compound  space group  system  theory  calculated energy gap [eV]
Sc3In2Te6  C2/m  -  r²SCAN+rVV10+SOC  0.00
AuPd2InSn2  P-3m1  (10-10) face, 4.0 Å film  r²SCAN+SOC  0.00
LiCd3Ti4Al4Ga4  Fmm2  -  r2SCAN  0.00
In3Ga2As2Sb3  I-4m2  (1 0 0) face, 6.6 Å film  SOGGA  0.00
Zr2SeTe2S  Cm  -  r²SCAN+D3(BJ)  0.16
IrNi4  I4/m  (101) surface, 9.0 Å film  PBEsol  0.00
Mg8La  I4/mmm  (110) surface, 20.3 Å film  PBEsol  0.00
Cu2AlBS4  C2  -  HSE06  3.05
TaV2W3  P4/mmm  -  HSE06  0.00
Cr4Al  I4/m  (1 1 0) face, 9.0 Å film  HSE03  0.00
CoPt3Ni3  -  (010) thin film, about 7 Å thick (on the ordered crystal's own axes), with Ru for the outermost Pt  HSE06  0.00
InGaAl2Se6  Cm  -  PBEsol+D3(BJ)  0.83